DFT results

the reaction Mo(C6H6)(CO)3* → Mo(CO)3* + C6H6* on Mo(110) precovered with 9.1 CO per nm², 1.75 nm² cell; r2SCAN+rVV10//rev-vdW-DF2 (remark: the same calculation in rev-vdW-DF2 missed its lab check on clean surfaces' barriers; only an estimate, as no saddle converged); activation energy from the adsorbed reactant: 5.57 eV; transition-state energy relative to the gas-phase reactant: 0.23 eV
bare RuAl(110) surface, ordered monolayer of the carboxylic acid C12H22O2 (R-COOH → RCOO* + ½ H2, R = undec-10-enyl), 3.19 molecules/nm², 2 per cell; r2SCAN+rVV10 on rev-vdW-DF2 geometries (remark: this kind of calculation missed its lab check; r2SCAN+rVV10's magnetism here may be an artefact; such changes were mostly too negative); work function change upon coating: -0.81 eV
amorphous In-Ga mixed oxide with a molar In-to-Ga ratio of 1:1, O atom (neighbours Ga at 1.90 Å (which has 4 O), Ga at 1.93 Å (4 O), Ga at 1.98 Å (5 O); 2.38 Å from the defect) at an O vacancy (charge 0; the missing O was bonded to 3 Ga; nearest metals Ga at 1.5 Å, Ga at 1.6 Å, Ga at 2.4 Å, In at 3.4 Å and Ga at 3.4 Å), spectrum broadened by 1 eV, photon energies calibrated using the experimental ZnO peak; r2SCAN with a full core hole (remark: not checked against measurements; a learned potential made the glass); peak photoabsorption cross section in the single-peaked O K-edge spectrum: 1.30 Mb
H loss from SiH$_3$CH$_3$* to give SiH$_2$CH$_3$* and H* on the Si-terminated (112) facet of tetragonal-phase MoSi$_2$ already carrying 6.5 Br adatoms per nm², supercell area of 1.24 nm²; harmonic transition-state theory on RPBE//rev-vdW-DF2 (remark: the surface itself rearranges; the layer has a lower arrangement that the search missed; the layer rearranges into a higher form than its reference, and a lower one may exist; the reactant is unbound in this method, so this means little); decadic logarithm of the forward rate coefficient in s⁻¹ at 200 °C: -8.7; decadic logarithm of the forward rate coefficient in s⁻¹ at 300 °C: -5.3; decadic logarithm of the forward rate coefficient in s⁻¹ at 400 °C: -2.8